| formula | space group | functional | result | experiment |
|---|---|---|---|---|
| tetragonal Zn$_{4}$CI$_{4}$ | I4/mmm | DFT-PBEsol | crystal density 6.642 g/cm3; average nearest-neighbour interatomic distance 2.591 Å; unit-cell parameter a 4.970 Å; cell length c 15.81 Å; Zn-site bond distance averaged over the first neighbor shell 2.335 Å | - |
| Ge2Sb2Te5 | Cm | DFT-PBE | crystal density 5.879 g/cm3; average nearest-neighbour interatomic distance 2.859 Å; unit-cell parameter a 13.67 Å; unit-cell parameter b 6.098 Å; cell length c 9.650 Å; ∠(a, c) of the conventional cell 133.9 deg | Ge2Sb2Te5 (phase not stated): density 6.15 g/cm³ (approximate) |
| tetragonal MnFe$_{2}$Co$_{9}$ | P4/mmm | DFT-PBE | crystal density 8.674 g/cm3; average nearest-neighbour interatomic distance 2.495 Å; unit-cell parameter a 3.544 Å; cell length c 10.62 Å; mean bond length between the Co site and its 12 nearest neighbours 2.505 Å | - |
| orthorhombic In$_{4}$P$_{2}$BiSb | Pmm2 | DFT-PBE | crystal density 5.539 g/cm3; average nearest-neighbour interatomic distance 2.719 Å; unit-cell parameter a 4.479 Å; unit-cell parameter b 4.479 Å; cell length c 12.73 Å; mean bond length between the Bi site and its 4 nearest neighbours 2.896 Å | - |
| tetragonal FeF$_{2}$ | P4$_{2}$/mnm | DFT-PBEsol | crystal density 4.386 g/cm3; average nearest-neighbour interatomic distance 1.969 Å; unit-cell parameter a 4.638 Å; cell length c 3.304 Å; mean bond length between the Fe site and its 6 nearest neighbours 2.062 Å | density 4.28 g/cm³ (rutile), a = 4.7, c = 3.31 Å (rutile) |
| Cd2MgSSe2 | I-4m2 | DFT-PBE | crystal density 4.418 g/cm3; average nearest-neighbour interatomic distance 2.587 Å; unit-cell parameter a 4.276 Å; cell length c 18.06 Å; mean bond length between the Mg site and its 4 nearest neighbours 2.594 Å | - |
| monoclinic TiSi$_{3}$O$_{8}$ | C2/m | DFT-r2SCAN | crystal density 4.269 g/cm3; average nearest-neighbour interatomic distance 1.786 Å; unit-cell parameter a 8.535 Å; unit-cell parameter b 5.524 Å; cell length c 4.293 Å; ∠(a, c) of the conventional cell 90.89 deg | - |
| monoclinic AuScO$_{3}$ | C2/c | DFT-PBEsol | crystal density 7.590 g/cm3; average nearest-neighbour interatomic distance 2.012 Å; unit-cell parameter a 3.896 Å; unit-cell parameter b 10.50 Å; cell length c 6.464 Å; ∠(a, c) of the conventional cell 106.4 deg | - |